First-principles data

| compound | symmetry | case | method | remark | result |
|---|---|---|---|---|---|
| monoclinic Ba2Pd7Hg3O14 | C2/m, No. 12 | - | PW91 | - | DOS near EF (about ±0.4 eV) 0.178 states/eV per atom |
| monoclinic Be2Al3GaO8 | Pm, No. 6 | - | MACE-MPA-0 (machine-learned potential) | - | ΔHf -2.85 eV atom⁻¹ |
| cotunnite-type thorium disulfide (001) | - | 8.6 Å film | PBEsol | - | average nearest-neighbor distance 2.759 Å; vertical distance between the film's topmost and bottommost nuclei 8.558 Å; minimum interatomic distance 2.758 Å |
| orthorhombic ordered ZnS0.5Se0.5 (010) | Pmc21, No. 26 | 13.7 Å film | PBE | - | surface energy γ 0.30 J/m^2 |
| orthorhombic Ga3Al2As4Sb | Imm2, No. 44 | - | r²SCAN | - | directionally averaged hole effective mass (harmonic mean) 0.146 mₑ |
| CuCrS2 | R3m | neutral S vacancy (6-fold site), 28-atom cell | PBEsol | - | cell spin magnetic moment 21 Bohr magnetons; largest local magnetic moment (spin contribution) 2.868 Bohr magnetons |
| Sb2SeTe2 | R3m | sheet, 1 layer | r2SCAN+D3(BJ) | doubtful | electron affinity χ 4.03 eV |
| hexagonal iron palladium (FePd) | P63/mmc, No. 194 | neutral palladium-site vacancy (V_Pd), 36-atom cell | r²SCAN | - | DOS near EF (about ±0.4 eV) 0.854 states/eV per atom; degree of spin polarisation around EF -68.94 %; cell spin magnetic moment 61.48 Bohr magnetons; largest local magnetic moment (spin contribution) 3.163 Bohr magnetons |
| ThCr2Si2-type BaRh2As2 | I4/mmm | neutral Ba vacancy, 25-atom cell, from the pure elements | r²SCAN | doubtful: it includes the strain energy of another functional's geometry | defect formation enthalpy ΔHf 2.34 eV |
| chalcopyrite copper aluminum diselenide (110) | I-42d, No. 122 | 5.9 Å film | HSE03 | - | electron affinity χ 4.78 eV |
| trigonal GaAlB4N6 | P3m1, No. 156 | - | PBE | - | mean electronic dielectric constant ε∞ 5.088; n_avg (long-wavelength limit, mean over directions) 2.256 |
| fluorite-type nickel disilicide (111) | - | 6.3 Å film | AM05 | doubtful: it includes the strain energy of another functional's geometry | surface energy γ 1.22 J/m^2 |